DFT results

Si(100)(2×1) with H–Si–Si–H dimers after replacement of H by I to a coverage of 6.8 × 10¹⁴ atoms/cm², recoil ejection of I from the surface, outermost I atom with 1 I-Si bond to the surface, 3.732 eV recoil along the outward surface normal, 1.18 nm² cell, 0 K, single trajectory by r2SCAN molecular dynamics -> outward normal displacement of I at t = 23.62 fs 0.54 angstrom, outward normal displacement of I at t = 47.47 fs 1.01 angstrom, outward normal displacement of I at t = 79.26 fs 1.52 angstrom, outward normal displacement of I at t = 122.98 fs 2.03 angstrom, outward normal displacement of I at t = 174.65 fs 2.53 angstrom